Simulation summary

Crystal & Symmetry & Theory & Remark & Calculated band gap [eV] \\
\hline
Sc2BiSe & P-6m2 & r2SCAN+rVV10 & - & 0.00 \\
BaBS3 & Pnnm & DD-RSH-CAM with spin-orbit coupling & - & 4.59 \\
Ti2Sn3O10 & Cmm2 & DFT-r2SCAN & - & 2.34 \\
Ag3InGa2Se6 & I-4 & DD-r2SCANH with spin-orbit coupling & - & 1.37 \\
Cs2Cu2TiSe4 & P42/mcm & DFT-r2SCAN & - & 1.58 \\
MgCd4O5 & P3m1 & DD-r2SCANH with spin-orbit coupling & - & 1.18 \\
KCa2LaF8 & I4/mmm & DFT-HSE06 & - & 8.98 \\
KSmS2 & R-3m & DFT-HSE06 & 4f levels left out & 3.14 \\